* ordered Sn0.5Ge0.5O2 [#216]: LDA V/N 24 Å³ per atom
* AlBAs2 [#8]: PBE V/N 18 Å³ per atom
* Zr3Co3Ge2Si [#174]: MACE-MPA-0 (machine-learned potential) V/N 15 Å³ per atom
* GaAl5P3As3 [#156], (0001) in-plane biaxial strain of -2%: PBEsol V/N 21 Å³ per atom
* cubic CsGeBr3 [#221]: PET-OMat-S (machine-learned potential) V/N 35 Å³ per atom
* Li2SrSiO4 [P3121], at 15 GPa: PBEsol V/N 10 Å³ per atom
* HfSnO4 [#109]: r2SCAN V/N 12 Å³ per atom
* CaSnF4 [P21]: PBE V/N 18 Å³ per atom
* Hf3InN4 [#221]: PBEsol V/N 12 Å³ per atom
* Pb2GeSe3 [P-3m1], -0.5% biaxial strain in the (10-10) plane: PBEsol V/N 26 Å³ per atom
* Hf2Zn [#139]: PET-OMat-S (machine-learned potential) V/N 20 Å³ per atom
* GeSi2 [#12], uniaxially strained by +2.4% along [100]: Tersoff (force field) V/N 21 Å³ per atom